Task: estimate the vdW-DF-C09 result for monoclinic Au4SnGeSb2 (P2/m).
Answer: N(E) within ~0.4 eV of E_F 0.412 states/eV per atom

Q: What does r²SCAN give for VNiSi (Pnma) (-1.2% uniaxial strain along [001])?
A: The N(E) within ~0.4 eV of E_F is 0.726 states/eV per atom, the strain energy per atom is 1.341 meV per atom and the uniaxial stress (tension positive) is -2.991 GPa.

Q: What does HSE06 give for tetragonal FeCoAl2 (I4/mmm)?
A: The N(E) within ~0.4 eV of E_F is 0.300 states/eV per atom.

Task: estimate the rVV10 result for monoclinic SnTiSe4 (C2).
Answer: N(E) within ~0.4 eV of E_F 0.396 states/eV per atom

Q: What does GGA-PBEsol give for cubic chromium diarsenide (CrAs2) (Pa-3)?
A: The N(E) within ~0.4 eV of E_F is 0.832 states/eV per atom, the spin polarization P close to the Fermi level is 31.20 %, the maximum atom-resolved spin moment is 2.636 μ_B and the energy difference ΔE with respect to the C2/m phase is 304.0 meV per atom.

Task: estimate the GGA-PBEsol result for MgV5O12 (C2) (-1% uniaxial strain along [100]).
Answer: N(E) within ~0.4 eV of E_F 0.370 states/eV per atom, spin polarization P close to the Fermi level 51.24 %, maximum atom-resolved spin moment 1.383 μ_B, strain energy per atom 0.357 meV per atom and uniaxial stress (tension positive) -0.861 GPa

Q: What does r²SCAN give for orthorhombic V2TiReS8 (Amm2)?
A: The N(E) within ~0.4 eV of E_F is 0.444 states/eV per atom.

Q: What does HSE06 give for Hf3ZrPd4Ge4 (Cm)?
A: The N(E) within ~0.4 eV of E_F is 0.203 states/eV per atom.

Q: What does AM05 give for orthorhombic PdSn3 (Cmce)?
A: The N(E) within ~0.4 eV of E_F is 0.375 states/eV per atom.

Task: estimate the LAK result for V9O17 (P-1) (remark: doubtful: the cells may differ in a second way, such as a distortion that only some of them made, so their differences needn't come from the stated change).
Answer: N(E) within ~0.4 eV of E_F 0.348 states/eV per atom and maximum atom-resolved spin moment 1.463 μ_B

Task: estimate the HSE12s result for tetragonal Ti2FePd9 (P4/mmm).
Answer: N(E) within ~0.4 eV of E_F 0.192 states/eV per atom, spin polarization P close to the Fermi level 9.31 % and maximum atom-resolved spin moment 4.112 μ_B

Task: estimate the GFN1-xTB (tight binding) result for monoclinic Ge5Si3C6 (Cm) (-2% isotropic strain within the (001) plane).
Answer: N(E) within ~0.4 eV of E_F 0.136 states/eV per atom